Task: estimate the SG4 result for Ga2PSb (No. 12).
Answer: density of states within about 0.4 eV of the Fermi level 0.403 states/eV per atom